Simulation summary

Ta2CrIr (P4/mmm)
functional: BEEF-vdW
wavenumber of the lowest-lying optical phonon at the Brillouin zone centre (negative if imaginary): 107.5 cm-1

Ni2AuCd (P4/mmm), +0.5% uniaxial strain along [100]
functional: PET-MAD-S 1.6 (machine-learned potential)
wavenumber of the lowest-lying optical phonon at the Brillouin zone centre (negative if imaginary): 90.12 cm-1

SnZrHf (P4/nmm, no. 129)
functional: DFT (r2SCAN)
wavenumber of the lowest-lying optical phonon at the Brillouin zone centre (negative if imaginary): 78.26 cm-1

WTiP₂ (P-3m1, no. 164)
functional: DFT (r2SCAN)
wavenumber of the lowest-lying optical phonon at the Brillouin zone centre (negative if imaginary): 200.7 cm-1
basal-plane resistivity due to electron-phonon scattering at 300 K: 37.13 μΩ cm
phonon resistivity ρph parallel to c at T = 300 K: 47.33 μΩ cm
electron-phonon coupling constant λ: 0.450
electron MFP at 300 K: 5.104 nm

SnSeTe (P-3m1, no. 164), ε_biax = +3% in the (0001) plane
functional: rVV10
wavenumber of the lowest-lying optical phonon at the Brillouin zone centre (negative if imaginary): 35.90 cm-1

ScY₃C₂S₂ (P3m1, no. 156)
functional: DFT (PBEsol)
wavenumber of the lowest-lying optical phonon at the Brillouin zone centre (negative if imaginary): 73.70 cm-1

ZnCa₂O₃ (Cmc2₁, no. 36)
functional: rigid-ion Morse (force field)
wavenumber of the lowest-lying optical phonon at the Brillouin zone centre (negative if imaginary): 111.3 cm-1

ZnLiCsO₂ (I-4m2, no. 119)
functional: WC
wavenumber of the lowest-lying optical phonon at the Brillouin zone centre (negative if imaginary): 47.09 cm-1

MgBa₂Te₂Cl₂ (I4/mmm, no. 139)
functional: DFT (r2SCAN)
wavenumber of the lowest-lying optical phonon at the Brillouin zone centre (negative if imaginary): -44.59 cm-1
direction-averaged optical dielectric constant: 4.248
n_avg (long-wavelength limit, mean over directions): 2.061
birefringence Δn (ne − no): -0.213

Ag2O3 (Fdd2)
functional: DFT (r2SCAN)
wavenumber of the lowest-lying optical phonon at the Brillouin zone centre (negative if imaginary): 107.8 cm-1
directionally averaged lattice thermal conductivity κL at 300 K: 24.35 W m-1 K-1
average lattice thermal conductivity of the isotopically pure crystal at 300 K: 24.78 W m-1 K-1

Hf4PtRh (P4/mmm)
functional: DFT (PBEsol)
wavenumber of the lowest-lying optical phonon at the Brillouin zone centre (negative if imaginary): 60.34 cm-1
basal-plane resistivity due to electron-phonon scattering at 300 K: 23.09 μΩ cm
phonon resistivity ρph parallel to c at T = 300 K: 28.77 μΩ cm
electron-phonon coupling constant λ: 0.461
electron MFP at 300 K: 5.171 nm

HgCdC₄N₄S₄ (I-4, no. 82)
functional: DFT (r2SCAN)
wavenumber of the lowest-lying optical phonon at the Brillouin zone centre (negative if imaginary): 28.94 cm-1
direction-averaged optical dielectric constant: 3.423
n_avg (long-wavelength limit, mean over directions): 1.850
birefringence Δn (ne − no): -0.208
measured: refractive index = 1.753 (at 633 nm, along c, 300 K)

PSeCl (P3m1)
functional: DFT (LDA)
wavenumber of the lowest-lying optical phonon at the Brillouin zone centre (negative if imaginary): 125.8 cm-1

SnCdCu₂SeTe₃ (Cm, no. 8), uniaxial strain ε = -3% along [010]
functional: DFT (r2SCAN)
wavenumber of the lowest-lying optical phonon at the Brillouin zone centre (negative if imaginary): 44.07 cm-1

Kr (P6₃/mmc, no. 194), P = 1 GPa
functional: rVV10
wavenumber of the lowest-lying optical phonon at the Brillouin zone centre (negative if imaginary): 36.99 cm-1

Ti₃SeS (Cmcm, no. 63), fixed Zr₃SeS cell
functional: DFT (r2SCAN)
wavenumber of the lowest-lying optical phonon at the Brillouin zone centre (negative if imaginary): 67.64 cm-1

IrAsTe (Pmn2₁, no. 31), ε_biax = -1% in the (100) plane
functional: SevenNet-0 (machine-learned potential)
wavenumber of the lowest-lying optical phonon at the Brillouin zone centre (negative if imaginary): 47.44 cm-1

Al₂PtCa (R3m, no. 160)
functional: DFT (PBEsol)
wavenumber of the lowest-lying optical phonon at the Brillouin zone centre (negative if imaginary): 129.9 cm-1
basal-plane resistivity due to electron-phonon scattering at 300 K: 12.48 μΩ cm
phonon resistivity ρph parallel to c at T = 300 K: 27.14 μΩ cm
electron-phonon coupling constant λ: 0.399
electron MFP at 300 K: 9.861 nm

In₂Al₅As₄Bi₃ (R3m, no. 160), +1.6% strain along [1-100], no Poisson relaxation
functional: DFT (PBEsol)
wavenumber of the lowest-lying optical phonon at the Brillouin zone centre (negative if imaginary): 17.45 cm-1

KVCl3 (P63/mmc)
functional: MACE-MPA-0 (machine-learned potential)
remark: not the ground state
wavenumber of the lowest-lying optical phonon at the Brillouin zone centre (negative if imaginary): 11.58 cm-1

CdCN₂ (I-42d, no. 122), +1.5% biaxial strain parallel to (100), zero out-of-plane strain
functional: DFT (r2SCAN)
wavenumber of the lowest-lying optical phonon at the Brillouin zone centre (negative if imaginary): 33.42 cm-1

AgHg2GaS4 (I-42m), -1% biaxial strain in the (001) plane
functional: DFT (r2SCAN)
wavenumber of the lowest-lying optical phonon at the Brillouin zone centre (negative if imaginary): 22.90 cm-1

La₂BaSe₃ (P-3m1, no. 164), +1.2% shear, axes [11-20] and [0001]
functional: hybrid DFT (HSE06)
wavenumber of the lowest-lying optical phonon at the Brillouin zone centre (negative if imaginary): 69.47 cm-1

wurtzite GaAs (P63mc)
functional: DFT (r2SCAN)
wavenumber of the lowest-lying optical phonon at the Brillouin zone centre (negative if imaginary): 60.83 cm-1
directionally averaged lattice thermal conductivity κL at 300 K: 38.67 W m-1 K-1
basal-plane (⊥ c) lattice thermal conductivity at T = 300 K: 39.12 W m-1 K-1
κph ∥ c at 300 K: 37.77 W m-1 K-1
average lattice thermal conductivity of the isotopically pure crystal at 300 K: 39.58 W m-1 K-1
measured: GaAs (F-43m): thermal conductivity = 0.46 W/(cm K) (high resistivity); GaAs (zincblende, F-43m): thermal conductivity = 0.455 W/(cm K) (300 K)